At the r2SCAN meta-GGA level, monoclinic Ta$_4$NbIn (C2/m, No. 12) shows an incompressibility of 179 GPa. At the r2SCAN meta-GGA level, EuAuP (P63/mmc) shows an incompressibility of 77 GPa. According to r2SCAN meta-GGA, Sr3Mg2Cu2P4 (P-3m1) has an incompressibility of 65 GPa. According to r²SCAN+rVV10, monoclinic C$_7$H$_{11}$N$_3$O$_5$ (P2$_1$, No. 4) has an incompressibility of 17 GPa. At the r2SCAN meta-GGA level, tetragonal Fe$_2$NiP (I$\bar{4}$, No. 82) shows an incompressibility of 180 GPa. At the r2SCAN meta-GGA level, hexagonal Hf$_4$InC$_2$P (P$\bar{6}$m2, No. 187) shows an incompressibility of 157 GPa. At the r²SCAN+U level, Sr2CoScO5 (P21) shows an incompressibility of 79 GPa. At the r2SCAN meta-GGA level, tetragonal BaSrCu$_2$S$_2$F$_2$ (P4mm, No. 99) shows an incompressibility of 70 GPa. According to r2SCAN meta-GGA, tetragonal Ca$_2$Mg (P4/mmm, No. 123) has an incompressibility of 23 GPa. At the r2SCAN meta-GGA level, monoclinic Sr$_2$PdIn$_3$ (Cm, No. 8) shows an incompressibility of 46 GPa. At the r2SCAN meta-GGA level, cubic Ni$_2$TaAl (Fm$\bar{3}$m, No. 225) shows an incompressibility of 211 GPa. At the r2SCAN meta-GGA level, rhombohedral Zr$_2$Rh$_3$Sn$_2$ (R3m, No. 160) shows an incompressibility of 162 GPa.